Computed values

* ReMoB2 (P2/c), 2 + 2 superlattice: TM density of states N(E) averaged over approximately EF ± 0.4 eV 0.505 states/eV per atom